Simulation summary

[r2SCAN+rVV10//rev-vdW-DF2] the reaction Ru(C6H6)(tmm)* + O* → Ru(cyclo[CCHCHCHCHCH])(tmm)* + OH* on Ru(0001), tmm: trimethylenemethane (remark: the same calculation in rev-vdW-DF2 missed its lab check): activation barrier from reactants adsorbed at infinite separation = 1.64 eV
[optB88-vdW//rev-vdW-DF2] CH3C(O)CHCCH2* + O* → CH3C(O)CHCCH* + OH* step on the (321) surface of Mo (remark: the same calculation in rev-vdW-DF2 missed its lab check): activation barrier from reactants adsorbed at infinite separation = 1.26 eV